PdRhFe2 [#123] was studied in HSEsol, where its density of states within about 0.4 eV of the Fermi level equals 0.396 states/eV per atom and its largest spin moment on one atom equals 3.613 μB.
The (001) surface of Sc2ZrN3 [Immm] (14.3 Å film) was studied in r²SCAN, where its density of states within about 0.2 eV of the Fermi level equals 0.281 states/eV per atom.
Within r²SCAN, ordered Cs0.5Na2.5Bi (11-20) [#156] (8.2 Å film) (remark: doubtful: it includes the strain energy of another functional's geometry) is found to have a surface energy of 0.33 J/m².
Within r2SCAN+D3(BJ), SnBeSb2 (110) [#122] (19.2 Å film) is found to have an electron affinity of 4.55 eV.
Within GGA-PBEsol, MoRb2Cl4Br2 [#139] is found to have a volume of 28.5 Å³ per atom.
Within MACE-MPA-0 (machine-learned potential), a neutral vacant P site (site 3 of 4) in Al3Ga5N4P4 [#6] (32-atom cell, from the pure elements) is found to have a formation energy of 1.31 eV.
The (10-10) surface of Pt3Te2 [R32] (7.8 Å film) was studied in r²SCAN, where its mean distance to the nearest neighbour equals 2.565 Å, its distance between the film's outermost nuclei equals 7.138 Å and its shortest distance between two atoms equals 2.529 Å.
CdZr (110) [#129] (6.5 Å film) was studied in HSE, where its work function equals 3.65 eV.
Neutral interstitial Se in SnAg2Se3 [#8] (36-atom cell, from the pure elements) was studied in GGA-PBEsol, where its formation energy equals 0.78 eV.
Within r2SCAN+D3(BJ)-ATM, Cu3Al [P63/mmc] is found to have a volume of 11.9 Å³ per atom.
Within r²SCAN, a Cd atom occupying a Sn lattice site (6-fold site) in tritin tetroxide [#14] (1 in 12) (remark: doubtful: it includes the strain energy of another functional's geometry) is found to have a substitution energy of 3.62 eV.
Within WC, Ag3Au2Y3 (10-10) [#189] (12.8 Å film) (remark: doubtful: it includes the strain energy of another functional's geometry) is found to have a surface energy of 1.66 J/m².
Ir2NbTiCa [#119] was studied in r2SCAN+SOC, where its density of states within about 0.4 eV of the Fermi level equals 0.583 states/eV per atom.
The (11-20) surface of Ni2In3 [P-3m1] (8.7 Å film) was studied in GGA-PBEsol, where its surface energy equals 1.12 J/m².
MnGe4Se5 (100) [#79] (8.7 Å film) was studied in LDA, where its electron affinity equals 4.16 eV.
Within r²SCAN, Y3CBi (10-10) [#194] (5.8 Å film) is found to have a mean distance to the nearest neighbour of 2.603 Å, a distance between the film's outermost nuclei of 3.690 Å and a shortest distance between two atoms of 2.391 Å.
Within r2SCAN+rVV10, Sn2Mg5 [#72] (remark: doubtful: it includes the strain energy of another functional's geometry) is found to have a formation energy of -0.14 eV per atom.
CuPt3 (10-10) [#166] (4.7 Å film) was studied in HSE, where its density of states within about 0.2 eV of the Fermi level equals 0.706 states/eV per atom.
Mg4Au3Ga [P4/mmm] was studied in HSE, where its theoretical band gap equals 0.00 eV.
Pd2Ge [#157] was studied in GGA-PBEsol, where its density of states within about 0.4 eV of the Fermi level equals 0.231 states/eV per atom.
AlHf6N (11-20) [#148] (12.4 Å film) was studied in r²SCAN, where its density of states within about 0.2 eV of the Fermi level equals 0.819 states/eV per atom.
Within BEEF-vdW, Bi2EuO4Cl [#123] is found to have a density of states within about 0.4 eV of the Fermi level of 0.479 states/eV per atom, a spin polarisation near the Fermi level of 99.44 % and a largest spin moment on one atom of 6.020 μB.
Within rVV10, RuCo4Ni2 [I4mm] is found to have a density of states within about 0.2 eV of the Fermi level of 1.316 states/eV per atom, a spin polarisation near the Fermi level of -43.03 % and a largest spin moment on one atom of 1.655 μB.
A Mn atom occupying a Fe lattice site in Al6Fe [#63] (1 in 4) was studied in r²SCAN, where its substitution energy equals 0.01 eV.